Computed values

Calculations on Y$_{5}$AlN$_{6}$ (No. 187) with DFT (PBEsol) yield a ΔE$_{f}$ of -1.6 eV/atom.
With DFT (PBEsol), we obtain for ordered Ba$_{0.5}$Sr$_{0.5}$HfO$_{3}$ (No. 123) (+3% isotropic strain within the (001) plane) a calculated smallest direct gap of 3.615 eV.
Calculations on ordered In$_{0.8}$Al$_{0.2}$P (No. 160) with vdW-DF-cx yield a CBM effective mass of 0.09 m_e.
Calculations on V$_{3}$PdCu$_{3}$In (No. 99) with PET-MAD-S 1.6 (machine-learned potential) yield an elastic constant C$_{44}$ of 83.57 GPa.
Calculations on TaNiSi (No. 216) with MACE-MPA-0 (machine-learned potential) yield a polycrystalline shear modulus in the Voigt-Reuss-Hill approximation of 81.82 GPa, a VRH Young's modulus of 219.8 GPa, an elastic constant C$_{11}$ of 340.6 GPa, an elastic constant C$_{12}$ of 179.6 GPa, an elastic constant C$_{44}$ of 82.71 GPa and a ν$_{H}$ of 0.343.
Calculations on Ti5CN4 (R-3m) (on the lattice of Hf5CN4) with RPBE yield a DOS within ~0.2 eV of E$_{F}$ of 0.561 states/eV per atom.
With PW91, we obtain for ordered W$_{0.5}$Mo$_{0.5}$Zn$_{6}$ (No. 166) (-4.5% isotropic strain within the (0001) plane) a highest spin moment of any atom of 0.073 Bohr magnetons, an E(ε) − E(0) of 60.90 meV atom⁻¹ and a direction-averaged in-plane stress σ$_{ip}$ (positive for tension) of -14.49 GPa.
Calculations on ordered AlSb$_{0.5}$As$_{0.5}$ (No. 115) with PET-OMAD-S (machine-learned potential) yield an average volume per atom of 26 A^3/atom.